Calculated properties

crystal & case & theory & remark & reaction energy of the ligand's uptake [eV] \\
\hline
(101̄4) facet of FeCl₂ & reaction Fe(hfac)* + Cl* + Hhfac(g) → Fe(hfac)2* + HCl(g) at a top Fe atom (originally bonded to 5 Cl), 1.50 nm² surface cell & rev-vdW-DF2//r²SCAN+rVV10 & not checked against measurements; its electronic state is in doubt & 0.13 \\